Calculated properties

| Crystal | Space group | Theory | Density of states within about 0.2 eV of the Fermi level [states/eV per atom] | Energy relative to the C2/m structure [meV/atom] |
|---|---|---|---|---|
| YO2 | No. 141 | MS-PBEl | 2.158 | 535.9 |